First-principles data

DFT-HSE06 run on Cd5Hg3S8 (space group P3m1), P3m1 order with 25% unlike pairs finished: calculated Eg = 1.06 eV